1. Sr3Sc4O9 (R32): r2SCAN incompressibility 136 GPa
2. TiV₃B₈ (titanium vanadium boride) (P6/mmm, No. 191): r2SCAN total magnetic moment per atom 0.00 Bohr magnetons per atom
3. RuRh2 (I4/mmm): r2SCAN heat of formation 0.00 eV/atom
4. Zn₄TeSe₃(001) surface (I-42m, No. 121): r2SCAN surface energy 0.54 J/m2
5. Sc8ZrN6 (R-3), gap: HSE06: r²SCAN, with independent particles thickness for OD 3 at 193 nm 70 nm, film n at 193 nm 2.09, film extinction coefficient at 193 nm 1.51
6. α-molybdenum disilicide: r²SCAN+rVV10, for the best-conducting or the mean polarisation (remark: above a zero of ε1 at 0.50 eV that is too damped to count) ħω_p of the lowest plasmon (most conductive polarisation or polarisation average) 21.87 eV
7. La₃CSb (Cmcm, No. 63): r2SCAN incompressibility 57 GPa
8. MgNi5As2 (Immm): r2SCAN ρ(300 K) for 8 nm × 8 nm wire (r2SCAN, SOC-corrected where applicable) 52.8 μΩ-cm, Drude transport lifetime τtr at T = 300 K 14.19 fs, Ziman resistivity ρe-ph at T = 77 K (r²SCAN plus SOC correction, if any) 6.69 μΩ-cm, unscreened plasma frequency ωp from the r²SCAN functional 2.96 eV, phonon-limited TCR at 300 K (r2SCAN, including any SOC correction) 0.359 % per K, resistivity anisotropy ρ_max/ρ_min (r2SCAN, with any spin-orbit correction) 1.38